DFT results

W5Al (space group C2/m) was studied in DFT (PBEsol), where its DOS within ~0.4 eV of E_F equals 0.543 states/eV per atom, its modulus of rigidity (Hill average) equals 127.7 GPa, its Young's modulus (Voigt–Reuss–Hill average) equals 331.4 GPa, its highest Γ-point phonon frequency of the simulation cell equals 323.0 cm⁻¹, its Poisson's ratio (Voigt–Reuss–Hill average) equals 0.297 and its longitudinal wave velocity of the polycrystalline aggregate equals 5.122 km s⁻¹.

Within r2SCAN+D3(BJ), a scandium dopant on a hafnium site in HfTe2 (space group P63mc) (1-in-8 replacement) is found to have a DOS within ~0.4 eV of E_F of 0.193 states/eV per atom.

K2ThSnSe4 (space group P2/m) was studied in DFT (r2SCAN), where its a equals 7.616 Å, its cell length b equals 4.365 Å and its unit-cell parameter c equals 7.932 Å.

The (10-10) surface of ZrPd4Al3 (space group R-3m) (5.0 Å film) was studied in hybrid DFT (HSE06), where its calculated E_g equals 0.00 eV.

Cu2InGa3Te8 (space group F222) was studied in DFT (r2SCAN), where its calculated E_g equals 0.00 eV.

Within DFT-LDA, a sodium dopant on a strontium site in Ba2SrTaO6 (space group P21/c) (1-in-4 replacement) is found to have a DOS within ~0.4 eV of E_F of 0.965 states/eV per atom.

A 2D sheet of CoTeI (space group P21/m) (2 ML) was studied in SCAN, where its valence band maximum below the vacuum level equals 5.11 eV.

Within PBEsol+D3(BJ), the Mg3Ga(111) surface (space group Pm-3m) (t_film = 12.5 Å) (remark: doubtful: it includes the strain energy of another functional's geometry) is found to have an E_surf of 0.95 J/m².

An antimony dopant on a germanium site in Ni5SnGe (space group P4/mmm) (1-in-4 replacement) was studied in DFT (PBEsol) (remark: doubtful: the average over energy may be far from the value at the Fermi level itself, and can even change the other way), where its DOS within ~0.4 eV of E_F equals 0.432 states/eV per atom.

Within HISS+SOC, the MgY2Au(110) surface (space group P4/mmm) (t_film = 7.8 Å) (remark: doubtful: it includes the strain energy of another functional's geometry) is found to have an E_surf of 1.11 J/m².

Within DFT (r2SCAN), SrVSi2O7 (space group P21/m) is found to have a maximum spin magnetic moment on a single atom of 0.782 μB.

I substituting for S (site 1 of 6) in CdZn7S6Se2 (space group Cm) (1 in 12) was studied in DFT (PBEsol), where its calculated energy gap between occupied and unoccupied states equals 0.000 eV.

The (110) surface of Pt4PdZn5 (space group P4/mmm) (6.0 Å film) was studied in DFT (r2SCAN), where its workfunction equals 4.77 eV.

Within PET-OMat-S (machine-learned potential), the MoCrC(11-20) surface (space group P3m1) (t_film = 4.4 Å) is found to have an E_surf of 3.11 J/m².

A neutral Si vacancy (9-fold site) in TaReSi (space group P31m) (27-atom cell, from the pure elements) was studied in rev-vdW-DF2 (remark: doubtful: it includes the strain energy of another functional's geometry), where its E_f equals 1.44 eV.

the Al2PAs(100) surface (space group Pca21) (t_film = 3.4 Å) was studied in sX-LDA (remark: doubtful: it includes the strain energy of another functional's geometry), where its E_surf equals 0.58 J/m².

A neutral Hf-on-Sc antisite in Ba3Sc2HfO9 (space group P-3m1) (30-atom cell) was studied in DFT (PBEsol), where its DOS within ~0.4 eV of E_F equals 0.709 states/eV per atom.

Within r2SCAN+SOC, a nitrogen dopant on an oxygen site in HoOH (space group F-43m) (25% N doping) (remark: doubtful) is found to have a total spin magnetic moment of the cell of 14.82 μB, a maximum spin magnetic moment on a single atom of 3.792 μB and a maximum absolute local orbital moment of 0.971 μB.

Within vdW-DF-C09, the CaYAuAg(110) surface (space group F-43m) (t_film = 5.0 Å) (remark: doubtful: it includes the strain energy of another functional's geometry) is found to have an E_surf of 1.12 J/m².

the MnFe2Co8Ni(010) surface (space group Cmm2) (t_film = 5.2 Å) was studied in HSE12 (remark: doubtful: it includes the strain energy of another functional's geometry), where its E_surf equals 1.29 J/m².

Within MACE-MPA-0 (machine-learned potential), Ti4In5AgAl6 (space group Fmmm) is found to have a polycrystalline shear wave velocity of 2.749 km s⁻¹ and an elastic Debye temperature θ_D of 348.6 K.

Within DFT-LDA, a ruthenium dopant on a tin site in Cu2ZnSnS4 (space group I-42m) (1-in-4 replacement) is found to have a calculated energy gap between occupied and unoccupied states of 0.000 eV.

Within DFT-LDA, a 2D sheet of TiTe2 (space group R-3m) (2 ML) is found to have a DOS within ~0.2 eV of E_F of 0.477 states/eV per atom.

A neutral missing copper atom (14-fold site) in Cu3ZnAl2 (space group Imma) (24-atom supercell) was studied in hybrid DFT (HSE06), where its DOS within ~0.4 eV of E_F equals 0.151 states/eV per atom.

NbPt3Al2 (space group P4/mmm) was studied in DFT-LDA, where its DOS within ~0.2 eV of E_F equals 0.503 states/eV per atom.

the SrCaAuZn(010) surface (space group Amm2) (t_film = 4.3 Å) was studied in DFT (r2SCAN), where its E_surf equals 0.63 J/m².

the Mg2PdAl(0001) surface (space group P63/mmc) (t_film = 17.2 Å) was studied in DFT (r2SCAN), where its E_surf equals 0.84 J/m².

the Na3Ca2BiO6(001) surface (space group Fddd) (t_film = 10.0 Å) was studied in DFT-LDA, where its valence band maximum below the vacuum level equals 4.16 eV.

Within PET-OMat-S (machine-learned potential), Ti4MnRh3 (space group P4/mmm) is found to have a formation energy per atom of -0.68 eV atom⁻¹.

ZrNi2Sn (space group P63/mmc) was studied in WC (remark: doubtful: it includes the strain energy of another functional's geometry), where its formation energy per atom equals -0.54 eV atom⁻¹.

the PdNi(001) surface (space group C2/m) (t_film = 13.0 Å) was studied in DFT (PBEsol), where its total magnetic moment per atom equals 0.53 μB per atom.

Within DFT (r2SCAN), a nickel dopant on a palladium site in Ca2Pd2Cu (space group C2/m) (1-in-12 replacement) is found to have a DOS within ~0.4 eV of E_F of 0.355 states/eV per atom.